Computed values

compound  symmetry  case  functional  remark  result
α-quartz SiO2  P3221  Zr_{Si} center, under the most favourable growth conditions for the dopant, Δμ_Zr = -2.43 eV and Δμ_Si = 0 eV relative to the elemental phases  r2SCAN with HSE06 band edges + a polaron self-interaction correction  not converged with the cell's size; not checked against measurements  defect formation energy at the valence band maximum (q = +1) 0.85 eV
ordered InAs0.25P0.75  P-43m  Sn_{P} center, alloy with ordered site occupancies, growth conditions best suited to forming the defect, μ_Sn − μ_Sn(elemental) = 0 eV, μ_P − μ_P(elemental) = -0.7 eV  r2SCAN+rVV10 with HSE06 band edges  not checked against measurements  defect formation energy at the valence band maximum (q = +2) 1.37 eV; defect formation energy at the valence band maximum (q = +1) 1.06 eV; defect formation energy at the valence band maximum (q = 0) 1.29 eV; defect formation energy at the valence band maximum (q = -1) 1.81 eV; E_form (EF at midgap) 1.24 eV
FeSi-type RuSi  -  Ti_{i} center, under the most favourable growth conditions for the dopant, Δμ_Ti = -1.73 eV relative to the elemental phase  r2SCAN with HSE06 band edges + a hydrogenic model with r2SCAN's band mass  an unsure finite-size correction; a lower state may be missing; not checked against measurements  defect formation energy at the valence band maximum (q = +1) 5.92 eV; defect formation energy at the valence band maximum (q = 0) 6.65 eV
sinoite (Si2ON2)  -  K_{i} center, under the most favourable growth conditions for the dopant, Δμ_K = -0.65 eV relative to the elemental phase  r2SCAN with HSE06 band edges  a lower state may be missing; not checked against measurements  defect formation energy at the valence band maximum (q = +1) -2.52 eV; E_form (EF at midgap) 0.78 eV
α-GeTe  R3m  Cu_{i} center, under the most favourable growth conditions for the dopant, Δμ_Cu = -0.2 eV relative to the elemental phase  r2SCAN+rVV10 with HSE06 band edges + a hydrogenic model with r2SCAN's band mass  a lower state may be missing; not checked against measurements  defect formation energy at the valence band maximum (q = 0) 1.66 eV
rhombohedral LaAlO3  R-3c  interstitial Ti, in the growth that favours it most, with chemical potentials relative to the elements of -0.29 eV for Ti  r2SCAN with HSE06 band edges  a lower state may be missing; the guest may have taken a host atom's site; not checked against measurements  defect formation energy at the valence band maximum (q = +4) -6.62 eV; E_form (EF at midgap) 4.01 eV
wurtzite CdS  P63mc  Mo_{Cd} center, under the most favourable growth conditions for the dopant, Δμ_Mo = 0 eV and Δμ_Cd = -0.05 eV relative to the elemental phases  r2SCAN+rVV10 with HSE06 band edges  an unsure finite-size correction; not checked against measurements  defect formation energy at the valence band maximum (q = +4) 0.07 eV; defect formation energy at the valence band maximum (q = +3) -0.34 eV
rutile SnO2  P42/mnm  interstitial F, in the growth that favours it most, with chemical potentials relative to the elements of -2.43 eV for F  r2SCAN with HSE06 band edges  a lower state may be missing; the guest may have taken a host atom's site; not checked against measurements  defect formation energy at the valence band maximum (q = +1) 1.52 eV; E_form (EF at midgap) 2.94 eV
monoclinic ZrO2  P21/c  Mn_{i} center, atoms exchanged with reservoirs of the pure elements  DFT-HSE06  a lower state may be missing; a hybrid suits this metal reservoir poorly; not checked against measurements  defect formation energy at the valence band maximum (q = 0) 3.48 eV; defect formation energy at the valence band maximum (q = -1) 8.34 eV
ScAl7N8  Cm  Y on Sc's site, an ordered alloy, in the growth that favours it most, with chemical potentials relative to the elements of -2.89 eV for Y and -3.33 eV for Sc  r2SCAN with HSE06 band edges  the host itself is unstable; the chemical potentials are unsure; not checked against measurements  defect formation energy at the valence band maximum (q = 0) 1.06 eV; defect formation energy at the valence band maximum (q = -1) 6.63 eV; defect formation energy at the valence band maximum (q = -2) 12.46 eV; E_form (EF at midgap) 1.06 eV
rhombohedral MoS2  -  Ni_{i} center, under the most favourable growth conditions for the dopant, Δμ_Ni = 0 eV relative to the elemental phase  r2SCAN+rVV10 with HSE06 band edges  a lower state may be missing; the defect may not keep this charge in a larger cell; not checked against measurements  defect formation energy at the valence band maximum (q = +2) 0.59 eV
α-Si3N4  P31c  La on Si's site, on the 6c site with 4 N neighbours at a mean 1.74 Å, in the growth that favours it most, with chemical potentials relative to the elements of -3.27 eV for La and -1.6 eV for Si  r2SCAN with HSE06 band edges  not converged with the cell's size; not checked against measurements  defect formation energy at the valence band maximum (q = +2) 4.40 eV; defect formation energy at the valence band maximum (q = -1) 7.59 eV; E_form (EF at midgap) 4.53 eV
GaP  -  Al_{Ga} center, under the most favourable growth conditions for the dopant, Δμ_Al = -0.44 eV and Δμ_Ga = 0 eV relative to the elemental phases  r2SCAN with HSE06 band edges  not checked against measurements  defect formation energy at the valence band maximum (q = 0) 0.02 eV; E_form (EF at midgap) 0.02 eV
cubic SrTiO3  -  H_{O} center, under the most favourable growth conditions for the dopant, Δμ_H = -0.71 eV and Δμ_O = -5.39 eV relative to the elemental phases  r2SCAN with HSE06 band edges + a hydrogenic model with r2SCAN's band mass  not checked against measurements  defect formation energy at the valence band maximum (q = 0) -0.22 eV
cubic AlP  -  Be_{Al} center, under the most favourable growth conditions for the dopant, Δμ_Be = -0.23 eV and Δμ_Al = -1.01 eV relative to the elemental phases  r2SCAN with HSE06 band edges + a hydrogenic model with r2SCAN's band mass  not checked against measurements  defect formation energy at the valence band maximum (q = 0) 1.50 eV
ferroelectric LiNbO3  R3c  W on Nb's site, in the growth that favours it most, with chemical potentials relative to the elements of 0 eV for W and -2.36 eV for Nb  r2SCAN with HSE06 band edges  not checked against measurements  defect formation energy at the valence band maximum (q = +1) -3.77 eV; defect formation energy at the valence band maximum (q = 0) 0.46 eV; E_form (EF at midgap) -1.26 eV